First-principles data

| compound | space group | functional | remark | enthalpy of formation [eV/atom] |
|---|---|---|---|---|
| Ti4AlSn intermetallic | C2/m | HSE | - | -0.33 |
| ordered CaI0.5Cl1.5 | Cm | DFT-LDA | doubtful: it includes the strain energy of another functional's geometry | -2.43 |
| Cu4Zn2Si2SeS7 | Pm | HSE | - | -0.68 |
| Rb3K3Hg3TeSe2 | Imm2 | PBEsol+D3 | doubtful: it includes the strain energy of another functional's geometry | -0.73 |
| CaCd3ZnTe5 (calcium cadmium zinc telluride) | R3m | DFT-LDA | doubtful: it includes the strain energy of another functional's geometry | -0.51 |
| BaPdSi2 (barium palladium silicide) | R-3m | PET-OMAD-S (machine-learned potential) | - | -0.66 |
| BaAgInGa2 intermetallic | Imm2 | HSE | doubtful: it includes the strain energy of another functional's geometry | -0.39 |
| ordered GeS1.5Te0.5 | P3m1 | OFR2 | doubtful: it includes the strain energy of another functional's geometry | -0.17 |
| Ru2Al3 intermetallic | P-3m1 | PET-OMat-S (machine-learned potential) | - | -0.42 |
| ZnIn2SnSb4 (zinc indium tin antimonide) | I-42m | DFT-LDA | - | -0.07 |
| Sc2MgO4 (scandium magnesium oxide) | R3m | DFT-LDA | - | -3.50 |
| Zr2Zn3Ge (zirconium zinc germanide) | Pmm2 | SevenNet-0 (machine-learned potential) | - | -0.39 |
| BeCdZn2Te4 (beryllium cadmium zinc telluride) | R3m | r²SCAN | - | -0.49 |
| RuPdAl2 intermetallic | Fm-3m | SevenNet-l3i5 (machine-learned potential) | - | -0.83 |
| KCuS | Pnma | r2SCAN+SOC | - | -0.88 |
| ZnSiN2 | P3m1 | MACE-MPA-0 (machine-learned potential) | - | -0.54 |